r²SCAN gives Au<sub>3</sub>GeBi (space group No. 74) a L* of 83, a CIELAB red-green coordinate a* of -1, a b* value of 2 and a C* value in CIELAB color space of 2.
r2SCAN+rVV10 predicts that NiRhTe4 (space group P2/m) has a 11 component of the elastic stiffness tensor in Voigt notation of 59.7 GPa, a 12 component of the elastic stiffness tensor in Voigt notation of 29.3 GPa, a 13 component of the elastic stiffness tensor in Voigt notation of 33.6 GPa, a 22 component of the elastic stiffness tensor in Voigt notation of 133 GPa, a 23 component of the elastic stiffness tensor in Voigt notation of 54.7 GPa and a 33 component of the elastic stiffness tensor in Voigt notation of 132 GPa.